Simulation summary

hexagonal ReAlB4 (rhenium aluminum boride) (space group P6/mmm) by r²SCAN → cell volume per atom 8.5 A^3/atom